With r²SCAN, we obtain for Rb2NaMnH6 (rubidium sodium manganese hydride) [Fm-3m, cubic] a crystallographic density Dx of 2.85 g/cm³, a decomposition energy ΔEd (compound minus competing phases) of 16 meV atom⁻¹, a cohesive energy of 2.20 eV/atom and a density of states at the Fermi level of 0.18 per eV per atom.

Calculations on NbNi3Se5 (niobium nickel selenide) [P-3, trigonal] with r2SCAN+rVV10 yield a crystallographic density Dx of 6.96 g/cm³, a decomposition energy ΔEd (compound minus competing phases) of 41 meV atom⁻¹, a cohesive energy of 4.44 eV/atom and a density of states at the Fermi level of 0.40 per eV per atom.

With r2SCAN+rVV10, we obtain for InAl4As5 [C2] a crystallographic density Dx of 4.19 g/cm³, a decomposition energy ΔEd (compound minus competing phases) of 3 meV atom⁻¹ and a cohesive energy of 3.85 eV/atom.

With PBEsol, we obtain for CuAu-I-type MnRh a crystallographic density Dx of 10.32 g/cm³, a decomposition energy ΔEd (compound minus competing phases) of -93 meV atom⁻¹ and a density of states at the Fermi level of 0.56 per eV per atom.

Calculations on GdN4NbSi [Pnma, orthorhombic] with r²SCAN yield a crystallographic density Dx of 6.12 g/cm³, a decomposition energy ΔEd (compound minus competing phases) of 105 meV atom⁻¹ and a cohesive energy of 6.22 eV/atom.

Calculations on Zr3CoZn [I4mm] with r²SCAN yield a crystallographic density Dx of 7.06 g/cm³, a decomposition energy ΔEd (compound minus competing phases) of 23 meV atom⁻¹, a cohesive energy of 4.89 eV/atom and a density of states at the Fermi level of 0.60 per eV per atom.

Calculations on μ-Co7Nb6 with r²SCAN yield a crystallographic density Dx of 8.94 g/cm³, a decomposition energy ΔEd (compound minus competing phases) of 37 meV atom⁻¹, a cohesive energy of 5.59 eV/atom and a density of states at the Fermi level of 0.88 per eV per atom.

Calculations on RuSTe [Pca21, orthorhombic] with r2SCAN+rVV10 yield a crystallographic density Dx of 7.86 g/cm³, a decomposition energy ΔEd (compound minus competing phases) of 76 meV atom⁻¹ and a cohesive energy of 4.59 eV/atom.

Calculations on K2VMnH6 (potassium vanadium manganese hydride) [Fm-3m, cubic] with r2SCAN+rVV10 yield a crystallographic density Dx of 2.65 g/cm³, a decomposition energy ΔEd (compound minus competing phases) of 32 meV atom⁻¹ and a cohesive energy of 2.66 eV/atom.

Calculations on Ti5NiN (titanium nickel nitride) [C2/m, monoclinic] with r²SCAN yield a crystallographic density Dx of 5.27 g/cm³, a decomposition energy ΔEd (compound minus competing phases) of 17 meV atom⁻¹, a cohesive energy of 5.44 eV/atom and a density of states at the Fermi level of 0.66 per eV per atom.

Calculations on GaMoTe2 (gallium molybdenum telluride) [C2/m, monoclinic] with r2SCAN+rVV10 yield a crystallographic density Dx of 5.36 g/cm³, a decomposition energy ΔEd (compound minus competing phases) of 68 meV atom⁻¹ and a cohesive energy of 3.79 eV/atom.

Calculations on InWO (indium tungsten oxide) [P-3, trigonal] with r²SCAN yield a crystallographic density Dx of 10.32 g/cm³, a cohesive energy of 5.39 eV/atom and a density of states at the Fermi level of 0.26 per eV per atom.

Calculations on CoCuNiS4Sn [P1, triclinic] with r2SCAN+rVV10 yield a crystallographic density Dx of 4.73 g/cm³, a decomposition energy ΔEd (compound minus competing phases) of 75 meV atom⁻¹ and a cohesive energy of 4.15 eV/atom.

Calculations on BaV2As2 [I4/mmm] with r²SCAN yield a crystallographic density Dx of 5.81 g/cm³, a cohesive energy of 4.30 eV/atom and a density of states at the Fermi level of 0.416 per eV per atom.

Calculations on Ge3MoN4 [P63, hexagonal] with r²SCAN yield a crystallographic density Dx of 4.03 g/cm³, a decomposition energy ΔEd (compound minus competing phases) of 372 meV atom⁻¹ and a cohesive energy of 4.45 eV/atom.

Calculations on Sc2GeS5 [P21/c] with r2SCAN+rVV10 yield a crystallographic density Dx of 3.04 g/cm³, a decomposition energy ΔEd (compound minus competing phases) of 48 meV atom⁻¹ and a cohesive energy of 4.97 eV/atom.

With r²SCAN, we obtain for CoFe2IrScY [Cm, monoclinic] a crystallographic density Dx of 8.63 g/cm³, a decomposition energy ΔEd (compound minus competing phases) of 95 meV atom⁻¹, a cohesive energy of 5.30 eV/atom and a density of states at the Fermi level of 0.49 per eV per atom.

Calculations on AlBeInS6Si [P31, trigonal] with r²SCAN yield a crystallographic density Dx of 2.94 g/cm³ and a cohesive energy of 4.15 eV/atom.

With r2SCAN+rVV10, we obtain for Ba3PbSe4 (barium lead selenide) [Pm-3m, cubic] a crystallographic density Dx of 5.65 g/cm³, a decomposition energy ΔEd (compound minus competing phases) of 22 meV atom⁻¹ and a cohesive energy of 4.51 eV/atom.

With r²SCAN, we obtain for LiV2MoRh4Sb4 [P-42m] a crystallographic density Dx of 8.20 g/cm³, a decomposition energy ΔEd (compound minus competing phases) of 41 meV atom⁻¹, a cohesive energy of 4.49 eV/atom and a density of states at the Fermi level of 0.27 per eV per atom.

Calculations on In3NbS6 (indium niobium sulfide) [P21/m, monoclinic] with r2SCAN+rVV10 yield a crystallographic density Dx of 4.68 g/cm³, a decomposition energy ΔEd (compound minus competing phases) of 12 meV atom⁻¹ and a cohesive energy of 4.22 eV/atom.

With r²SCAN, we obtain for BaInAlSi (barium indium aluminum silicide) [Pmn21, orthorhombic] a crystallographic density Dx of 4.68 g/cm³, a decomposition energy ΔEd (compound minus competing phases) of 52 meV atom⁻¹, a cohesive energy of 3.60 eV/atom and a density of states at the Fermi level of 0.06 per eV per atom.

Calculations on MoTe (molybdenum telluride) [R-3m, rhombohedral] with r2SCAN+rVV10 yield a crystallographic density Dx of 8.15 g/cm³, a decomposition energy ΔEd (compound minus competing phases) of 520 meV atom⁻¹, a cohesive energy of 3.99 eV/atom and a density of states at the Fermi level of 0.86 per eV per atom.

Calculations on SrY2NiO5 (strontium yttrium nickel oxide) [Cmcm, orthorhombic] with r2SCAN+U yield a crystallographic density Dx of 5.49 g/cm³ and a decomposition energy ΔEd (compound minus competing phases) of 90 meV atom⁻¹.

Calculations on HfKNbO6Sr [F-43m, cubic] with r²SCAN yield a crystallographic density Dx of 6.13 g/cm³, a decomposition energy ΔEd (compound minus competing phases) of 2 meV atom⁻¹ and a cohesive energy of 6.46 eV/atom.

With r²SCAN, we obtain for FeRu2B (iron ruthenium boride) [P-6m2, hexagonal] a crystallographic density Dx of 9.53 g/cm³, a decomposition energy ΔEd (compound minus competing phases) of 183 meV atom⁻¹, a cohesive energy of 5.86 eV/atom and a density of states at the Fermi level of 0.56 per eV per atom.

Calculations on Y3MnO6 (yttrium manganese oxide) [P4/mmm, tetragonal] with r2SCAN+U yield a crystallographic density Dx of 5.35 g/cm³, a decomposition energy ΔEd (compound minus competing phases) of 206 meV atom⁻¹ and a density of states at the Fermi level of 0.14 per eV per atom.

Calculations on BiNi2AlO6 [C2] with r2SCAN+U+rVV10 yield a crystallographic density Dx of 6.45 g/cm³ and a decomposition energy ΔEd (compound minus competing phases) of 116 meV atom⁻¹.

With r²SCAN, we obtain for Co6BeSi12 (cobalt beryllium silicide) [C2/m, monoclinic] a crystallographic density Dx of 5.10 g/cm³, a decomposition energy ΔEd (compound minus competing phases) of 39 meV atom⁻¹, a cohesive energy of 4.98 eV/atom and a density of states at the Fermi level of 0.21 per eV per atom.

Calculations on BaZnSnSe4 (barium zinc tin selenide) [Pnnm, orthorhombic] with r²SCAN yield a crystallographic density Dx of 4.93 g/cm³, a decomposition energy ΔEd (compound minus competing phases) of -12 meV atom⁻¹ and a cohesive energy of 3.56 eV/atom. Experimentally, BaZnSnSe4 (orthorhombic) has a density of 5.081 g/cm³ (calculated from X-ray cell).

With r2SCAN+U, we obtain for NiO6SiW [P-1, triclinic] a crystallographic density Dx of 5.88 g/cm³ and a decomposition energy ΔEd (compound minus competing phases) of 70 meV atom⁻¹.

Calculations on BiMnInTe4 (bismuth manganese indium telluride) [P3m1, trigonal] with r2SCAN+rVV10 yield a crystallographic density Dx of 6.32 g/cm³ and a cohesive energy of 3.06 eV/atom.